Formula & Space group & Theory & Formation energy from the elements [eV atom⁻¹] \\
\hline
AlFe$_{4}$GeO$_{8}$ & P2$_{1}$ & DFT (r2SCAN) & -1.86 \\